Compound; Space group; Case; Theory; Result
HfRuCoAl; F-43m; -; MACE-MPA-0 (machine-learned potential); formation energy per atom -0.65 eV/atom
Ge₂Sn₄SiC; Amm2; [100] axis strained by +1.6%, remaining dimensions unchanged; DFT (r2SCAN); lowest Γ-point phonon frequency excluding acoustic modes (imaginary reported as negative) 48.84 cm^-1